DFT results

We ran LDA on AlGaO$_3$ [R-3] (remark: doubtful: it includes the strain energy of another functional's geometry) and found that its formation enthalpy is -2.85 eV/atom.

We ran PBEsol on C$_2$TaV [R-3m] and found that its formation enthalpy is -0.58 eV/atom.

We ran PBEsol on ordered Li$_2$HfMo$_{0.5}$W$_{0.5}$O$_6$ [C2] (remark: doubtful: it includes the strain energy of another functional's geometry) and found that its formation enthalpy is -2.55 eV/atom.

We ran SCAN on HfN$_5$Nb$_2$TaZr [Imm2] (remark: doubtful: it includes the strain energy of another functional's geometry) and found that its formation enthalpy is -1.41 eV/atom.

We ran PBE on Ba$_2$O$_9$Sn$_3$Sr [P-3m1] and found that its formation enthalpy is -2.17 eV/atom.

When BiS$_3$Sb [C2/m] is calculated with PBE+D3(BJ), the formation enthalpy is -0.36 eV/atom.

When ordered Zn$_{0.75}$Cd$_{0.25}$S$_{0.75}$Se$_{0.25}$ [Cm] is calculated with PET-OMAD-S (machine-learned potential), the formation enthalpy is -0.72 eV/atom.

We ran PBE on Ag$_2$Cu$_2$In$_3$Sn [Pmm2] and found that its formation enthalpy is 0.04 eV/atom.

We ran PET-OMAD-S (machine-learned potential) on As$_2$Ba$_3$P$_3$Pd$_6$Sb [Cm] and found that its formation enthalpy is -0.77 eV/atom.

We ran LDA on Pb$_3$S$_2$Se [I4/mmm] (remark: doubtful: it includes the strain energy of another functional's geometry) and found that its formation enthalpy is -0.56 eV/atom.

When SrPd2As2 [I4/mmm] is calculated with PBEsol, the formation enthalpy is -0.79 eV/atom.

We ran PBE on GeNiPtSi [Pmn2$_1$] (remark: doubtful: it includes the strain energy of another functional's geometry) and found that its formation enthalpy is -0.44 eV/atom.